DFT results

With PBEsol+DMFT, we obtain for L12 PtNi3 (space group No. 221) (+2% equibiaxial strain in (110), other strain components zero) a highest long-lived on-site d-electron moment in the paramagnetic (PM) phase of 0.373 μ_B, a largest unscreened (instantaneous) d-shell local moment of 1.065 μ_B and a QP mass enhancement of 2.157.
With PBEsol+DMFT, we obtain for TiAu2 (space group No. 139) a highest long-lived on-site d-electron moment in the paramagnetic (PM) phase of 0.408 μ_B, a largest unscreened (instantaneous) d-shell local moment of 1.687 μ_B and a QP mass enhancement of 1.460.
Calculations on Mn6InGaC2 (space group No. 225) (under uniaxial strain of +2% in the [001] direction, other dimensions fixed) with PBEsol+DMFT yield a highest long-lived on-site d-electron moment in the paramagnetic (PM) phase of 2.857 μ_B and a largest unscreened (instantaneous) d-shell local moment of 3.199 μ_B.
Calculations on Ta2Ru (space group No. 164) with PBEsol+DMFT yield a highest long-lived on-site d-electron moment in the paramagnetic (PM) phase of 0.000 μ_B, a largest unscreened (instantaneous) d-shell local moment of 1.504 μ_B and a QP mass enhancement of 1.038.